Computed values

Calculations on an O atom (bonded to 2 In and 1 Zn; 3.90 Å from the defect) at an O vacancy holding two H (charge 0; as two H on metals; the missing O was bonded to 3 In; nearest metals In at 2.0 Å, In at 2.1 Å, In at 2.3 Å, In at 2.8 Å and In at 3.3 Å) in amorphous InZnO_x (In/Zn = 5/1) with r2SCAN (remark: such values missed their lab check; a learned potential made the glass) yield a C_Q(¹⁷O) of -4.87 MHz and an EFG asymmetry parameter η of 0.65.
With PBEsol (partly with r2SCAN force constants) + T-matrix and Boltzmann transport, we obtain for Bi(As) in zinc-blende GaAs in F-43m (with 1 × 10²⁰ cm⁻³ of charge-neutral defects) (remark: the same calculation in r2SCAN missed its lab check) an average phonon-defect relaxation rate 1/τ at 0.5 THz, mass mismatch only of 0.055 ns⁻¹, an average phonon-defect relaxation rate 1/τ at 1 THz, mass mismatch only of 1.6 ns⁻¹, an average phonon-defect relaxation rate 1/τ at 1.5 THz, mass mismatch only of 37 ns⁻¹, an average phonon-defect relaxation rate 1/τ at 2 THz, mass mismatch only of 38 ns⁻¹, an average phonon-defect relaxation rate 1/τ at 3 THz, mass mismatch only of 18 ns⁻¹ and an average phonon-defect relaxation rate 1/τ at 4 THz, mass mismatch only of 28 ns⁻¹.
Calculations on the reaction PH3(g) + H* → PH2* + H2(g) (exchange with a surface group; the two bonds swap partners) at a surface Si atom on biaxially strained H-covered Si(001)-(2×1), ε = +1.5% (slab model with a 2.44 nm² lateral cell) with transition-state theory on ωB97M-V//r2SCAN+rVV10 with a CCSD(T) cluster correction (remark: not checked against measurements) yield a log10 of the rate in s⁻¹ per unoccupied site for gas-phase reactant at 1 Torr crossing the barrier at 400 °C of -14.2, a log10 of the rate in s⁻¹ per unoccupied site for gas-phase reactant at 1 Torr crossing the barrier at 600 °C of -10.2, a log10 of the rate in s⁻¹ per unoccupied site for gas-phase reactant at 1 Torr crossing the barrier at 800 °C of -7.7, a log10 of the rate in s⁻¹ per unoccupied site for gas-phase reactant at 1 Torr crossing the barrier at 1000 °C of -5.9, a log10 of the rate constant in s⁻¹ from the adsorbed state at 400 °C of -6.7 and a log10 of the rate constant in s⁻¹ from the adsorbed state at 600 °C of -2.4.
With r2SCAN+rVV10, we obtain for a shorted capacitor of wurtzite AlN (0001) between VO2-ended SrVO3(001) electrodes (8 cation planes thick, cubic perovskite SrVO3 strained to fit the film, abrupt single-domain model) (remark: not checked against measurements) a minor principal strain imposed on the electrode to fit the film (positive in tension) of -0.6 % and a higher principal misfit strain in the electrode fitted to the film (+ tensile, − compressive) of 3.3 %.
With r2SCAN+rVV10, we obtain for tricarbonyl(trimethylenemethane)ruthenium adsorbed on a full inhibitor layer of butanethiol (bound by BuSH → C4H9S* + H*; 5.1 per nm²), less one molecule per cell, on bare C54-TiSi2(001) (1.57 nm² cell) (remark: not checked against measurements; includes a rearrangement of the surface; the slab has a lower form) a molecular E_ads, negative for exothermic adsorption of -0.48 eV.
With RPBE on r2SCAN geometries, we obtain for molybdenum on a ruthenium site at a coherent twin boundary (CTB) on (10-12) in Ru in P6_3/mmc (remark: not checked against measurements) a segregation energy at the smaller site in the fault plane (negative = bound) of 0.009 eV and an E_seg at the most stable site near the fault, negative for binding of -0.231 eV.
With r2SCAN, we obtain for the L12 Al3Sc(111) / 3 atomic planes of Ta-terminated rock-salt TaN(111) / L12 Al3Sc(111) junction (listed from the bottom up, matched at 4:13:4 surface cells, strained by up to 2.1%, each crystal's close-packed rows turned from the last one's by 14° then 14°, the two leads aligned) (remark: an idealized interface) an interlayer separation d (lower Al3Sc/TaN) of 2.41 Å, a nearest-neighbour Al–N spacing (minimum) between the underlying Al3Sc and the TaN of 3.58 Å, a nearest-neighbour Al–Ta spacing (minimum) between the underlying Al3Sc and the TaN of 2.65 Å, a nearest-neighbour Sc–N spacing (minimum) between the underlying Al3Sc and the TaN of 3.77 Å and a nearest-neighbour Sc–Ta spacing (minimum) between the underlying Al3Sc and the TaN of 2.84 Å.
Calculations on a Zn atom (neighbours O at 1.91, 1.93 and 2.05 Å; nearest metal Zn at 2.93 Å; 1.86 Å from the defect) at an O vacancy (charge +1; the missing O was bonded to 1 In and 2 Zn; nearest metals Zn at 1.9 Å, Zn at 1.9 Å, In at 2.1 Å, Zn at 3.3 Å and Zn at 3.4 Å) in amorphous InZnO_x (In/Zn = 1/2) with r2SCAN (remark: not checked against measurements; a learned potential made the glass; the isotropic part lacks core polarization; this form is never the stable one in HSE06) yield a ⁶⁷Zn isotropic hf coupling of 102 MHz, a smallest-magnitude principal value of the ⁶⁷Zn hyperfine tensor of 92.0 MHz, a principal value of A(⁶⁷Zn) with the second-largest magnitude of 98.0 MHz and a largest-magnitude principal value of the ⁶⁷Zn hyperfine tensor of 115 MHz.
With r2SCAN-D4//ωB97X-D3(BJ), we obtain for gaseous WOF4(NHMe2) (name: (dimethylamine)tetrafluorooxotungsten) (remark: not checked against measurements) a vertical ionization potential of 10.52 eV, an adiabatic IE to a weakly bound cationic complex of fragments of 8.81 eV, an EA_vert of 0.92 eV, an adiabatic electron affinity of 1.44 eV and an anion VDE of 2.04 eV.
Calculations on MoGe2 in Pnma (r2SCAN structure, axes b < a < c) with LAK + Boltzmann transport with a constant relaxation time (remark: the same calculation in r2SCAN missed its lab check on Hall coefficients for a constant mean free path; a component's sign depends on the scattering that is assumed) yield an ordinary Hall coefficient R0 at 295 K in a weak field parallel to a (negative for electron-like carriers) of -3.83 ×10⁻¹⁰ m³/C, an ordinary Hall coefficient R0 at 295 K in a weak field parallel to b (negative for electron-like carriers) of -107 ×10⁻¹⁰ m³/C, a low-field ordinary RH (295 K, H ∥ c) of -110 ×10⁻¹⁰ m³/C and an orientationally averaged weak-field ordinary Hall coefficient at 295 K of -73.5 ×10⁻¹⁰ m³/C.
With LDA, we obtain for the 8-formula-unit anatase TiO2 supercell with 4 Ge substituted for Ti (one SQS supercell relaxed to zero stress, P2221 symmetry, parent anatase axes, a ≤ b) (remark: the same calculation in PBEsol on the r2SCAN+rVV10 structure missed its lab check) an aa component of the electronic dielectric tensor of 5.28, a high-frequency dielectric constant along b of 5.28 and an optical permittivity ε∞ along c of 5.19.
Calculations on the gas-phase reaction InMe2(NEtMe) → InMe(NEtMe) + Me with a collision-limit estimate on PBE0-D3(BJ) (remark: not checked against measurements) yield an upper bound on log10(k∞/s⁻¹) at 200 °C of -10.5, an upper bound on log10(k∞/s⁻¹) at 300 °C of -5.6 and an upper bound on log10(k∞/s⁻¹) at 400 °C of -2.1.